First-principles data

r²SCAN+rVV10 run on orthorhombic RaNpS3 in Pnma finished: average Bader charge of Ra = 1.57 e, average Bader charge of Np = 2.03 e, average Bader charge of S = -1.20 e
r²SCAN with spin–orbit coupling run on monoclinic CaNb10O18 in Pc finished: r2SCAN-calculated gap including spin-orbit effects = 0.37 eV